{"compound": "calcium pyroniobate", "space_group": "Cmc2_1", "method": "r²SCAN with spin–orbit coupling", "spin-splitting energy ΔE (VB) [meV]": 0.00, "magnitude of the conduction-band spin splitting [meV]": 0.00, "linear spin-splitting coefficient of the conduction band [eV Å]": 0.07}
{"compound": "C9H11ClFNPd", "space_group": "P-1", "method": "r²SCAN with spin–orbit coupling", "spin-splitting energy ΔE (VB) [meV]": 0.00, "valence-band linear Rashba/Dresselhaus spin-splitting coefficient [eV Å]": 0.00, "magnitude of the conduction-band spin splitting [meV]": 0.00, "linear spin-splitting coefficient of the conduction band [eV Å]": 0.00}